We ran DFT (r2SCAN) on Rb3Hg3Cd in C2/m and found that its calculated electronic band gap is 0.00 eV.
When Zn3O2Se in Cc is calculated with r2SCAN+rVV10, the calculated electronic band gap is 0.93 eV.